Simulation summary

[r2SCAN meta-GGA] grain boundary diffusion of Ge along the Σ5 (210)[001] symmetric tilt grain boundary in fcc Rh (remark: this method missed its lab check): energy penalty for substitutional occupancy by Ge relative to its most stable state there = 0.00 eV, excess energy of the Ge_Rh–V_Rh defect complex over the most favorable Ge state there = 1.16 eV, energy penalty for Ge as an interstitial or interstitialcy relative to its most stable state there = 0.58 eV